GGA-PBEsol gives Ba2Cu2ZnO2S2 (space group I4/mmm, #139) an E_form of -1.48 eV atom⁻¹.

WC predicts that MgHg5SeTe5 (space group P3m1, #156) (remark: doubtful: it includes the strain energy of another functional's geometry) has an E_form of -0.27 eV atom⁻¹.

r²SCAN predicts that NaCaLuH6 (sodium calcium lutetium hydride) (space group P-6, #174) has a mean atomic volume of 10.8 Å³ per atom.

r²SCANh predicts that Sc4Au4Te7Se (space group R3m) (remark: doubtful) has a theoretical VBM–CBM gap of 0.67 eV.

DD-RSH-CAM gives Mg4ZnSSe4 (space group P1, #1) (-1% uniaxial deformation along [001]) a theoretical VBM–CBM gap of 4.10 eV.

GGA-PBEsol gives CoCuSn6 intermetallic (space group R-3, #148) a frequency of the lowest Γ-point optical mode (negative values denote imaginary frequencies) of 33.68 1/cm.

r²SCAN gives BaAl2V2O8 (barium aluminum vanadium oxide) (space group P-3, #147) a net magnetization of 0.15 μB/atom.

GGA-PBEsol gives SrLaAg2Si2 (strontium lanthanum silver silicide) (space group Pmma, #51) a near-Fermi-level density of states (DOS, window half-width ≈ 0.4 eV) of 0.588 states/eV per atom.